Computed values

Crystal  Space group  System  Theory  V/N [Å³ per atom]
Li2AlH5  No. 123  -  HSE06  10
FrInO2  No. 122  -  PET-MAD-S 1.6 (machine-learned potential)  22
PdS2Cl6  No. 2  pressurized to 3 GPa  HSE06+D3  23
TaSiP2  No. 38  -  r2SCAN  16
GaAlO3  No. 11  -  LDA  10
VCu3  No. 123  -  LDA  11
Au2SnSb  R-3m  -  HSE06  23
CGeSi6  No. 160  -  PBEsol  18